First-principles data

## ordered In0.4Ga0.6Sb [#160]
PET-MAD-S 1.6 (machine-learned potential) results
lowest zone-center optical phonon frequency (negative if imaginary): 28.52 cm⁻¹

## V2B3 [#63], uniaxial strain ε = +2% along [100]
PET-OMat-S (machine-learned potential) results
lowest zone-center optical phonon frequency (negative if imaginary): 181.8 cm⁻¹